Simulation summary

formula; symmetry; functional; frequency of the strongest IR mode [cm⁻¹]; integrated molar absorption coefficient of the strongest IR band [km/mol]; combined IR intensity of all vibrational modes [km/mol]; highest polar longitudinal optical phonon frequency [cm⁻¹]
Na4 Se4 Sn1; P4̄2₁c, #114; r2SCAN+rVV10 and r2SCAN; 194; 218; 1339; 253